Calculated properties

compound  case  theory  remark  result
low-density a-InGaZnO4 (ρ = 4.75 g/cm³)  Ga atom (bonded to 4 O; 2.46 Å from the defect) at interstitial H (charge +1; as a hydroxyl; nearest metals Zn at 2.4 Å, Ga at 2.5 Å, Zn at 2.7 Å, Zn at 3.3 Å and Zn at 3.3 Å)  HSE06 on r2SCAN geometries  such values missed their lab check; a learned potential made the glass; includes a lasting rearrangement of the glass  quadrupole coupling C_Q of ⁷¹Ga 21.3 MHz
a-In-Ga-O (cation ratio In:Ga = 1:5)  Ga atom (bonded to 4 O; 3.72 Å from the defect) at an O vacancy (charge +2; the missing O was bonded to 4 Ga; nearest metals Ga at 2.2 Å, Ga at 2.2 Å, Ga at 2.5 Å, Ga at 2.7 Å and Ga at 3.5 Å)  HSE06 on r2SCAN geometries  such values missed their lab check; a learned potential made the glass  quadrupole coupling C_Q of ⁷¹Ga -16.4 MHz
amorphous mixed oxide of indium, gallium and zinc in the atomic proportions 1:3:2  Ga atom (bonded to 5 O at 1.84 to 2.09 Å), undefected host, quenched structure no. 7  r2SCAN with semicore states  such values missed their lab check; a learned potential made the glass; the sign means little, as η is near 1  quadrupole coupling C_Q of ⁷¹Ga 17.6 MHz
amorphous In-Ga-Zn oxide (In:Ga:Zn = 1:1:2)  Ga atom (neighbours O at 1.83, 1.84 and 1.92 Å; H at 1.60 Å; nearest metal Ga at 2.97 Å; 1.6 Å from the defect) at an O vacancy holding one H (charge +1; as H on metal; the missing O was bonded to 1 In, 1 Ga and 1 Zn; nearest metals Ga at 1.6 Å, In at 2.1 Å, Zn at 2.4 Å, Zn at 3.2 Å and Zn at 3.3 Å)  LAK on r2SCAN geometries  such values missed their lab check; a learned potential made the glass  quadrupole coupling C_Q of ⁷¹Ga 18.1 MHz; field-gradient asymmetry η 0.57
amorphous Ga2O3  Ga atom (bonded to 4 O at 1.82 to 1.94 Å), undefected host, quenched structure no. 2  HSE06 on r2SCAN geometries  such values missed their lab check; a learned potential made the glass  quadrupole coupling C_Q of ⁷¹Ga 23.7 MHz
amorphous In-Ga-Zn oxide (In:Ga:Zn = 1:3:6)  Ga atom (with a share of the trapped electrons; neighbours O at 1.86, 1.89 and 1.91 Å; nearest metal Ga at 2.50 Å; 1.34 Å from the defect) at an O vacancy (charge 0; the missing O was bonded to 2 Ga and 1 Zn; nearest metals Ga at 1.3 Å, Ga at 1.7 Å, Zn at 2.3 Å, Ga at 3.1 Å and Zn at 3.1 Å)  LAK on r2SCAN geometries  such values missed their lab check; a learned potential made the glass  quadrupole coupling C_Q of ⁷¹Ga 19.3 MHz; field-gradient asymmetry η 0.62
amorphous mixed oxide of indium, gallium and zinc in the atomic proportions 3:1:2  Ga atom (bonded to 4 O at 1.80 to 1.87 Å), undefected host, quenched structure no. 1  r2SCAN meta-GGA  such values missed their lab check; a learned potential made the glass  quadrupole coupling C_Q of ⁷¹Ga -16.9 MHz; field-gradient asymmetry η 0.61
amorphous mixed oxide of indium, gallium and zinc in the atomic proportions 3:2:1  Ga atom (bonded to 4 O; 2.40 Å from the defect) at interstitial H (charge +1; as a hydroxyl; nearest metals Ga at 2.4 Å, Ga at 2.7 Å, In at 2.8 Å, Ga at 3.1 Å and Ga at 3.4 Å)  HSE06 on r2SCAN geometries  such values missed their lab check; a learned potential made the glass; the sign means little, as η is near 1  quadrupole coupling C_Q of ⁷¹Ga -20.7 MHz
a-Ga-Zn-O (cation ratio Ga:Zn = 5:1)  Ga atom (bonded to 4 O; 3.54 Å from the defect) at an O vacancy holding one H (charge +1; as H on metal; the missing O was bonded to 3 Ga; nearest metals Ga at 1.7 Å, Ga at 1.8 Å, Ga at 2.2 Å, Ga at 3.5 Å and Ga at 3.5 Å)  r2SCAN meta-GGA  such values missed their lab check; a learned potential made the glass  quadrupole coupling C_Q of ⁷¹Ga -19.1 MHz; field-gradient asymmetry η 0.61
a-Ga-Zn-O (cation ratio Ga:Zn = 1:5)  Ga atom (with a share of the trapped electrons; neighbours O at 1.84, 1.89 and 1.96 Å; nearest metal Zn at 2.35 Å; 3.86 Å from the defect) at interstitial H (charge -1; as a hydroxyl; nearest metals Zn at 2.4 Å, Zn at 2.4 Å, Zn at 2.4 Å, Ga at 2.9 Å and Zn at 2.9 Å)  LAK on r2SCAN geometries  such values missed their lab check; a learned potential made the glass; metals trap two of the electrons, and in HSE06 such forms are almost never as stable as charge +1  quadrupole coupling C_Q of ⁷¹Ga -26.2 MHz; field-gradient asymmetry η 0.48
amorphous In-Ga-Zn oxide (In:Ga:Zn = 2:2:1)  Ga atom (bonded to 5 O; 3.49 Å from the defect) at interstitial H (charge -1; as a hydroxyl; nearest metals In at 2.5 Å, Zn at 2.5 Å, In at 2.9 Å, Zn at 3.0 Å and In at 3.2 Å)  r2SCAN meta-GGA  such values missed their lab check; a learned potential made the glass; metals trap two of the electrons, and in HSE06 such forms are almost never as stable as charge +1; includes a lasting rearrangement of the glass  quadrupole coupling C_Q of ⁷¹Ga 11.2 MHz; field-gradient asymmetry η 0.54
amorphous mixed oxide of indium, gallium and zinc in the atomic proportions 2:1:1  Ga atom (bonded to 5 O; 3.65 Å from the defect) at interstitial H (charge +1; as a hydroxyl; nearest metals Ga at 2.5 Å, Zn at 2.6 Å, In at 2.7 Å, Zn at 2.8 Å and In at 3.0 Å)  LAK on r2SCAN geometries  such values missed their lab check; a learned potential made the glass; includes a lasting rearrangement of the glass  quadrupole coupling C_Q of ⁷¹Ga 20.9 MHz
amorphous In-Ga-Zn oxide (In:Ga:Zn = 1:2:1)  Ga atom (bonded to 5 O; to 4 O without the defect; 3.95 Å from the defect) at interstitial H (charge -1; as a hydroxyl; nearest metals Ga at 2.3 Å, In at 2.4 Å, Ga at 2.6 Å, Zn at 2.6 Å and In at 2.6 Å)  LAK on r2SCAN geometries  such values missed their lab check; a learned potential made the glass; metals trap two of the electrons, and in HSE06 such forms are almost never as stable as charge +1; includes a lasting rearrangement of the glass  quadrupole coupling C_Q of ⁷¹Ga -20.4 MHz
a-In-Ga-O (cation ratio In:Ga = 1:2)  Ga atom (bonded to 5 O; 2.66 Å from the defect) at interstitial H (charge -1; as a hydroxyl; nearest metals Ga at 2.5 Å, In at 2.6 Å, Ga at 2.7 Å, In at 2.7 Å and In at 3.5 Å)  HSE06 on r2SCAN geometries  such values missed their lab check; a learned potential made the glass; metals trap two of the electrons, and in HSE06 such forms are almost never as stable as charge +1; includes a lasting rearrangement of the glass  quadrupole coupling C_Q of ⁷¹Ga 13.2 MHz
a-In-Ga-O (cation ratio In:Ga = 1:1)  Ga atom (bonded to 4 O at 1.84 to 1.85 Å), undefected host, quenched structure no. 3  r2SCAN meta-GGA  such values missed their lab check; a learned potential made the glass  quadrupole coupling C_Q of ⁷¹Ga -12.2 MHz; field-gradient asymmetry η 0.47
a-Ga-Zn-O (cation ratio Ga:Zn = 2:1)  Ga atom (bonded to 5 O; 3.57 Å from the defect) at an O vacancy (charge 0; the missing O was bonded to 3 Ga; nearest metals Ga at 1.6 Å, Ga at 1.7 Å, Ga at 2.4 Å, Ga at 2.8 Å and Zn at 3.1 Å)  HSE06 on r2SCAN geometries  such values missed their lab check; a learned potential made the glass; includes a lasting rearrangement of the glass  quadrupole coupling C_Q of ⁷¹Ga 14.0 MHz
amorphous mixed oxide of indium, gallium and zinc in the atomic proportions 2:1:3  Ga atom (bonded to 4 O at 1.79 to 1.93 Å), undefected host, quenched structure no. 2  r2SCAN with semicore states  such values missed their lab check; a learned potential made the glass  quadrupole coupling C_Q of ⁷¹Ga 19.6 MHz
amorphous mixed oxide of indium, gallium and zinc in the atomic proportions 1:4:1  Ga atom (bonded to 4 O; 3.08 Å from the defect) at an O vacancy holding one H (charge -1; as H on metal; the missing O was bonded to 1 In and 2 Ga; nearest metals Ga at 1.5 Å, In at 1.6 Å, Ga at 2.3 Å, Ga at 3.3 Å and Zn at 3.6 Å)  HSE06 on r2SCAN geometries  such values missed their lab check; a learned potential made the glass; metals trap two of the electrons, and in HSE06 such forms are almost never as stable as charge +1  quadrupole coupling C_Q of ⁷¹Ga 20.4 MHz
a-In-Ga-O (cation ratio In:Ga = 3:1)  Ga atom (bonded to 4 O; 3.46 Å from the defect) at interstitial H (charge +1; as a hydroxyl; nearest metals In at 2.4 Å, Ga at 2.7 Å, In at 2.7 Å, In at 2.8 Å and In at 2.9 Å)  HSE06 on r2SCAN geometries  such values missed their lab check; a learned potential made the glass  quadrupole coupling C_Q of ⁷¹Ga 15.4 MHz